Calculated properties

Compound	Symmetry	System	Functional	Remark	Result
MoSTe	-	atomically thin sheet, two layers, parallel, Te over a hollow	PBE+D3(BJ)-ATM	doubtful	electron affinity (EA) 5.81 eV
Sb2SeTe2	-	sheet, two layers, turned 180°, Te over Sb	LDA	doubtful	ionization potential (IP) 5.34 eV
monoclinic zinc metasilicate	C2/m, No. 12	-	PBE	-	mean Zn–neighbor distance (6 nearest neighbors) 2.263 angstrom
indium monosulfide	-	atomically thin sheet, two layers, turned 180°, S over a hollow	HSE06	-	electron affinity (EA) 4.40 eV